Calculated properties

According to optPBE-vdW, a neutral Ge vacancy in Sc6Ge2PS3 (C2/m) (36-atom cell) has a density of states N(E) averaged over approximately E_F ± 0.4 eV of 0.341 states/eV per atom.
According to DFT-PBEsol, a (110)-oriented AlFe2W surface (P4/mmm) (8.1 Å film) has a WF of 4.85 eV.